DFT results

α-cristobalite SiO2(101) with 4.9 single silanols per nm², reaction O-H* + SiMe3(OMe) + NH3 → O-SiMe3* + MeOH + NH3 (first ligand exchange), 1.63 nm² cell; ωB97M-V//r2SCAN+rVV10 (remark: r2SCAN+rVV10 missed its lab check on barriers; a higher saddle may lie on the way; a lower path may exist; the saddle covers only a later part of the step; the saddle covers only part of the step); reverse barrier from the adsorbed products 1.25 eV
β-Si3N4(0001) with 6.0 F and 6.0 NH per nm², etch step (*N)2(*NH)SiF + Cl(g) → (*N)2SiClF + *NH• (Cl• breaking the Si-N back bond (to *NH), from the Si side), 1.50 nm² cell; r2SCAN+rVV10 (remark: this method missed its lab check on barriers; a higher saddle may lie on the way; a lower path may exist; any barrier to the etchant's arrival is left out; other bonds change too; semilocal DFT tends to lower or remove radicals' barriers; the saddle covers only a later part of the step; the saddle covers only part of the step; the saddle may be that of another motion); reverse reaction barrier 0.32 eV